When KSnSb in P63mc (at 300 K) is calculated with r²SCAN+rVV10, the κ_ph ∥ a is 2.7 W/m-K, the LTC along the b-axis is 2.7 W/m-K and the c-axis phonon thermal conductivity k_ph is 1.6 W/m-K.
When Cu2ZnO4 in Fd-3m (at 300 K) is calculated with r2SCAN meta-GGA, the lattice thermal conductivity κ_L is 36 W/m-K, the lattice thermal conductivity without isotope scattering is 37 W/m-K, the lattice thermal conductivity κ_L for 100 nm grains is 14 W/m-K, the lattice thermal diffusivity is 12 mm²/s, the isochoric heat capacity per unit volume is 3.14 MJ/(m³ K) and the heat-capacity-weighted mean anharmonic linewidth relative to frequency (%) is 0.65.
We ran r2SCAN meta-GGA on Ca4PdO6 in R-3c (at 600 K) and found that its κ_ph ∥ a is 2.0 W/m-K, its LTC along the b-axis is 2.0 W/m-K and its c-axis phonon thermal conductivity k_ph is 3.0 W/m-K.
We ran r2SCAN meta-GGA on ZnInAlO4 in Cmcm (at 600 K) and found that its lattice thermal conductivity κ_L is 7.8 W/m-K, its lattice thermal conductivity without isotope scattering is 7.9 W/m-K, its lattice thermal conductivity κ_L for 100 nm grains is 5.2 W/m-K, its lattice thermal diffusivity is 2.4 mm²/s, its isochoric heat capacity per unit volume is 3.30 MJ/(m³ K) and its heat-capacity-weighted mean anharmonic linewidth relative to frequency (%) is 3.4.
When VW3Se8 in P-6m2 (at 600 K) is calculated with r²SCAN+rVV10, the lattice thermal conductivity κ_L is 16 W/m-K, the lattice thermal conductivity without isotope scattering is 17 W/m-K, the lattice thermal conductivity κ_L for 100 nm grains is 9.5 W/m-K, the lattice thermal diffusivity is 8.2 mm²/s, the isochoric heat capacity per unit volume is 1.96 MJ/(m³ K) and the heat-capacity-weighted mean anharmonic linewidth relative to frequency (%) is 0.82.
When MgPSe2S in C2/m (at 300 K) is calculated with r²SCAN+rVV10, the κ_ph ∥ a is 7.9 W/m-K, the LTC along the b-axis is 7.2 W/m-K and the c-axis phonon thermal conductivity k_ph is 1.9 W/m-K.
We ran r2SCAN meta-GGA on BaPr2CuO5 in P4/mbm (at 600 K) and found that its κ_ph ∥ a is 1.9 W/m-K, its LTC along the b-axis is 1.9 W/m-K and its c-axis phonon thermal conductivity k_ph is 2.0 W/m-K.
When SbB2O4F in P3_2 (at 300 K) is calculated with r2SCAN meta-GGA, the κ_ph ∥ a is 2.1 W/m-K, the LTC along the b-axis is 2.1 W/m-K and the c-axis phonon thermal conductivity k_ph is 4.0 W/m-K.
When YScIrO6 in P-31c (at 300 K) is calculated with r2SCAN meta-GGA, the lattice thermal conductivity κ_L is 6.9 W/m-K, the lattice thermal conductivity without isotope scattering is 6.9 W/m-K, the lattice thermal conductivity κ_L for 100 nm grains is 4.4 W/m-K, the lattice thermal diffusivity is 2.8 mm²/s, the isochoric heat capacity per unit volume is 2.49 MJ/(m³ K) and the heat-capacity-weighted mean anharmonic linewidth relative to frequency (%) is 1.5.
When Ta2FePtSn2 in I-42d (at 600 K) is calculated with r2SCAN meta-GGA, the κ_ph ∥ a is 5.3 W/m-K, the LTC along the b-axis is 5.3 W/m-K and the c-axis phonon thermal conductivity k_ph is 4.7 W/m-K.
When Cs2Zn3O4 in Ibam (at 300 K) is calculated with r2SCAN meta-GGA, the lattice thermal conductivity κ_L is 2.6 W/m-K, the lattice thermal conductivity without isotope scattering is 2.6 W/m-K, the lattice thermal conductivity κ_L for 100 nm grains is 2.2 W/m-K, the lattice thermal diffusivity is 1.2 mm²/s, the isochoric heat capacity per unit volume is 2.10 MJ/(m³ K) and the heat-capacity-weighted mean anharmonic linewidth relative to frequency (%) is 3.2.
We ran r2SCAN meta-GGA on Sr2NH in R-3m (at 300 K) and found that its lattice thermal conductivity κ_L is 7.3 W/m-K, its lattice thermal conductivity without isotope scattering is 7.3 W/m-K, its lattice thermal conductivity κ_L for 100 nm grains is 4.6 W/m-K, its lattice thermal diffusivity is 4.3 mm²/s, its isochoric heat capacity per unit volume is 1.70 MJ/(m³ K) and its heat-capacity-weighted mean anharmonic linewidth relative to frequency (%) is 3.8.
We ran r²SCAN+rVV10 on LaHBr2 in P63/mmc (at 300 K) and found that its lattice thermal conductivity κ_L is 6.4 W/m-K, its lattice thermal conductivity without isotope scattering is 6.5 W/m-K, its lattice thermal conductivity κ_L for 100 nm grains is 4.1 W/m-K, its lattice thermal diffusivity is 5.0 mm²/s, its isochoric heat capacity per unit volume is 1.29 MJ/(m³ K) and its heat-capacity-weighted mean anharmonic linewidth relative to frequency (%) is 0.98.
We ran r²SCAN+rVV10 on SnP2S6 in R3 (at 300 K) and found that its κ_ph ∥ a is 7.5 W/m-K, its LTC along the b-axis is 7.5 W/m-K and its c-axis phonon thermal conductivity k_ph is 1.5 W/m-K.
We ran r2SCAN meta-GGA on GaSi3C3N in Pm (at 300 K) and found that its κ_ph ∥ a is 140 W/m-K, its LTC along the b-axis is 190 W/m-K and its c-axis phonon thermal conductivity k_ph is 140 W/m-K.
We ran r2SCAN meta-GGA on vanadium monoselenide in P6_3/mmc (at 600 K) and found that its κ_ph ∥ a is 7.1 W/m-K, its LTC along the b-axis is 7.1 W/m-K and its c-axis phonon thermal conductivity k_ph is 11 W/m-K.
When ditantalum silicide in I4/mcm (at 600 K) is calculated with r2SCAN meta-GGA (remark: metallic, and in good metals electrons carry most of the heat; by r2SCAN, their part is 21 W/(m K) at 300 K; the lattice part leaves out scattering by electrons, so may be too high), the κ_ph ∥ a is 19 W/m-K, the LTC along the b-axis is 19 W/m-K and the c-axis phonon thermal conductivity k_ph is 22 W/m-K.
When Sr2ZnAsP in Cmc2_1 (at 600 K) is calculated with r²SCAN+rVV10, the κ_ph ∥ a is 1.3 W/m-K, the LTC along the b-axis is 0.53 W/m-K and the c-axis phonon thermal conductivity k_ph is 0.88 W/m-K.
We ran r²SCAN+U on ZnNiF6 in R-3 (at 600 K) and found that its κ_ph ∥ a is 2.8 W/m-K, its LTC along the b-axis is 2.8 W/m-K and its c-axis phonon thermal conductivity k_ph is 3.8 W/m-K.
We ran r2SCAN meta-GGA on RhSnTe in P21/c (at 300 K) and found that its lattice thermal conductivity κ_L is 11 W/m-K, its lattice thermal conductivity without isotope scattering is 12 W/m-K, its lattice thermal conductivity κ_L for 100 nm grains is 6.0 W/m-K, its lattice thermal diffusivity is 6.3 mm²/s, its isochoric heat capacity per unit volume is 1.75 MJ/(m³ K) and its heat-capacity-weighted mean anharmonic linewidth relative to frequency (%) is 0.40.
We ran r2SCAN meta-GGA on ordered MgSe0.5S0.5 in R-3m (at 300 K) and found that its lattice thermal conductivity κ_L is 5.5 W/m-K, its lattice thermal conductivity without isotope scattering is 5.7 W/m-K, its lattice thermal conductivity κ_L for 100 nm grains is 4.1 W/m-K, its lattice thermal diffusivity is 2.8 mm²/s, its isochoric heat capacity per unit volume is 2.01 MJ/(m³ K) and its heat-capacity-weighted mean anharmonic linewidth relative to frequency (%) is 2.2.
When ordered Mg0.2Zn0.8O in P3m1 (at 600 K) is calculated with r2SCAN meta-GGA, the κ_ph ∥ a is 16 W/m-K, the LTC along the b-axis is 16 W/m-K and the c-axis phonon thermal conductivity k_ph is 8.5 W/m-K.
We ran r2SCAN meta-GGA on Cd2GeAs4 in Pnma (at 600 K) and found that its κ_ph ∥ a is 1.1 W/m-K, its LTC along the b-axis is 1.8 W/m-K and its c-axis phonon thermal conductivity k_ph is 1.4 W/m-K.
When ordered MgSe0.75S0.25 in R3m (at 300 K) is calculated with r²SCAN+rVV10, the lattice thermal conductivity κ_L is 16 W/m-K, the lattice thermal conductivity without isotope scattering is 17 W/m-K, the lattice thermal conductivity κ_L for 100 nm grains is 8.6 W/m-K, the lattice thermal diffusivity is 11 mm²/s, the isochoric heat capacity per unit volume is 1.50 MJ/(m³ K) and the heat-capacity-weighted mean anharmonic linewidth relative to frequency (%) is 0.74.